Calculated properties

Task: estimate the LAK on r2SCAN geometries result for an H atom (neighbours Ga at 1.62 Å (which has 3 O), In at 2.31 Å (5 O); nearest O at 2.78 and 2.79 Å) at an O vacancy holding one H (charge -1; as H on metal; the missing O was bonded to 2 In and 1 Ga; nearest metals Ga at 1.8 Å, In at 2.2 Å, In at 2.5 Å, Ga at 3.2 Å and In at 3.5 Å) in low-density amorphous structure of InGaZnO4 at 5.24 grams per cubic centimetre (remark: such values missed their lab check, which had only other elements; a learned potential made the glass; metals trap two of the electrons, and in HSE06 such forms are almost never as stable as charge +1; includes a lasting rearrangement of the glass).
Answer: quadrupole coupling C_Q of ²H 0.068 MHz and field-gradient asymmetry η 0.05

Task: estimate the RPBE//rev-vdW-DF2 result for Co(tmeda)Cl2* + Al(C2H5)2* → Co(tmeda)Cl* + Al(C2H5)2Cl* on the Al/Co-terminated CoAl(110) surface (tmeda: tetramethylethylenediamine) (remark: may include the slab's own magnetism; only an estimate, as no saddle converged).
Answer: activation barrier from the separately adsorbed reactants 0.91 eV

Q: What does a collision-limit estimate on CCSD(T)//PBE0-D3(BJ) give for the gas-phase reaction TaF4(OEt) → TaF4 + OEt (remark: not checked against measurements)?
A: The log10 of an upper bound on the high-pressure rate constant in s⁻¹ (200 °C) is -31.3, the log10 of an upper bound on the high-pressure rate constant in s⁻¹ (300 °C) is -22.4 and the log10 of an upper bound on the high-pressure rate constant in s⁻¹ (400 °C) is -16.1.

Task: estimate the B2GP-PLYP-D3(BJ)//ωB97X-D3(BJ) result for the gas-phase ion-pair formation e⁻ + SnF3Br → SnF2Br⁺ + F⁻ + e⁻ (remark: not checked against measurements).
Answer: thermochemical threshold energy at 0 K 10.45 eV

Task: estimate the r2SCAN+rVV10 result for the reaction Si-H* + MoOCl4 → Si-(MoOCl4·H)* on 4H-SiC(0001), with one H on each top Si atom (0.98 nm² cell) (remark: on the hexagonally stacked one of this polytype's two terraces).
Answer: Bader charge of the reacting Si atom at the transition state 2.83 e, Bader charge of the reacting H atom at the transition state -0.47 e, Bader charge of the reacting Mo atom at the transition state 2.29 e and Bader charge of the reacting O atom at the transition state -0.96 e

Q: What does ωB97M-V/SMD//B3LYP-D4 give for the aqueous wet-etch step in which HF breaks the Si-Br bond of SiH2(SiH3)-Br (a cluster model for silicon previously etched with a halogen) (3 extra explicit H2O, [etchant] = 1 M, associative pathway) (remark: this method missed its lab check)?
A: The electronic energy of the reactant complex relative to the separated reactants is -20.9 kJ/mol, the electronic energy of the first transition state relative to the separated reactants (Si-F forms and 2 H transfers) is -19.7 kJ/mol, the electronic energy of the intermediate relative to the separated reactants (adduct) is -58.8 kJ/mol and the electronic energy of the product complex relative to the separated reactants is -75.3 kJ/mol.

Q: What does r2SCAN+rVV10//rev-vdW-DF2 give for the reaction Ni(tmeda)Cl2* → Ni(CH3N(CH3)CH2CHN(CH3)CH3)Cl2* + H* on Ni-terminated δ-Ni2Si(100) (axes b < a < c) (tmeda: tetramethylethylenediamine) (remark: this method puts whole depositions too far uphill; may be bound too weakly, as this method favours another spin)?
A: The reaction energy (each species adsorbed separately) is -0.89 eV.

Task: estimate the RPBE//r2SCAN+rVV10 result for the reaction PhPO3H2 → C6H6O3P* + H* (by C-H scission; PhPO3H2 = phenylphosphonic acid) on clean (110) surface of tungsten (cell footprint 1.13 nm²) (remark: r2SCAN+rVV10 missed its lab check on barriers).
Answer: activation barrier (from the adsorbed state) 0.94 eV and transition-state energy (relative to the separated reactants) -0.68 eV

Task: estimate the r2SCAN+rVV10//rev-vdW-DF2 result for the reaction SiHCH3* → CH3* + SiH* on Si-terminated PtSi(011) (axes b < a < c) (remark: the same calculation in rev-vdW-DF2 missed its lab check; a stray imaginary mode, so a lower structure may lie near).
Answer: activation barrier from the adsorbed reactant 1.10 eV

Task: estimate the RPBE//rev-vdW-DF2 result for the reaction MoI4* → MoI3* + I* on Mo/Si-terminated tetragonal MoSi2(110) (remark: this method puts whole depositions too far uphill).
Answer: reaction energy (each species adsorbed separately) 0.15 eV

Q: What does PBE0-D3(BJ)//ωB97X-D3(BJ) give for the vapor-phase conversion of MoF6 and Al(CH3)2Cl into MoClF5 and Al(CH3)2F by exchange of ligands (remark: not checked against measurements)?
A: The transition-state enthalpy at 298 K (relative to the separated reactants, singlet path, step 2 of 2) is 13.1 kJ/mol.

Q: What does RPBE ΔSCF on r2SCAN+rVV10 geometries give for a Ni atom (bonded to 4 O) of gaseous bis(acetylacetonato)nickel (Ni(acac)2) (free gas-phase molecule) (remark: its lab check passed, but lacked some of these elements; its calibration, in a metal, may not carry over; functionals disagree widely; less sure for a transition metal in a compound)?
A: The core-level Ni 2p3/2 binding energy (from the vacuum level, calibrated to one measured line) is 859.38 eV.

Q: What does HSE06 ΔSCF on r2SCAN+rVV10 geometries give for an O atom (bonded to H and C; donating an H bond to O) of intact adsorbed CF3COOH on dried amorphous SiO2 substrate with exposed, strained silicon sites and 1.4 × 10¹⁴ free OH groups per cm² (surface coverage 0.69 nm⁻²) (remark: its lab check passed, but had no case like this; one small patch, and a learned potential made the glass; the surface is metastable, as it has a lower form; at best metastable, as a reacted form is lower; less sure, as electrons probably drifted into a level that the hole pulls down)?
A: The core-level O 1s binding energy (from the vacuum level of the adsorbate-free surface, calibrated to one measured line) is 541.17 eV and the core-level O 1s binding-energy shift (relative to the substrate's own line) is 3.01 eV.

Q: What does optB88-vdW//rev-vdW-DF2 give for an adlayer of NH3 on Al/Rh-terminated RhAl(110) (1.01 nm² cell) (remark: not checked against measurements; at best metastable in rev-vdW-DF2)?
A: The mean adsorption energy per adsorbate (negative if bound) (5.9 per nm²) is -0.52 eV.

Q: What does RPBE//rev-vdW-DF2 give for H elimination from cyclo[CH2CH2CH2CHCHCH]* on Mo(321) to give chd* + H* (chd: 1,3-cyclohexadiene) (remark: not checked against measurements)?
A: The reaction energy (each species adsorbed separately) is -0.47 eV.

Task: estimate the r2SCAN-D4//ωB97X-D3(BJ) result for gaseous C2H3 (name: vinyl radical) (remark: not checked against measurements).
Answer: vertical ionization energy 9.72 eV, vertical electron affinity -0.05 eV and anion vertical detachment energy 0.96 eV